DFT results

At the GGA-PBEsol level, TlVBr₆ (thallium vanadium bromide) (F4̄3m, no. 216) (remark: doubtful: two programs disagree under PBEsol) shows a refractive index at 589 nm of 1.884.
According to OFR2, SnSe (I4/mmm) (remark: doubtful) has a refractive index at 589 nm of 4.668. Experimentally, SnSe (orthorhombic distorted rock salt, Pnma) has a refractive index of 3.9 (300 K).
At the LDA level, GeH₄ (Pmma, no. 51) (remark: doubtful) shows a refractive index at 589 nm of 1.411.
At the MGGAC level, AlB2-type MgB₂ (remark: doubtful) shows a refractive index at 589 nm of 0.962.